{"compound": "ordered InP0.6As0.4", "space_group": "Cm", "system": "-1.5% uniaxial strain along [001], other dimensions held", "method": "PBE", "E(ε) − E(0) [meV atom⁻¹]": 2.032, "stress along the uniaxial loading direction (positive for tension) [GPa]": -1.599}
{"compound": "HfV2O7", "space_group": "Pa-3", "system": "+2.4% biaxial strain in the (111) plane, other dimensions held", "method": "PBEsol", "E(ε) − E(0) [meV atom⁻¹]": 11.55, "average in-plane stress (σxx + σyy)/2 (tensile > 0) [GPa]": 4.783}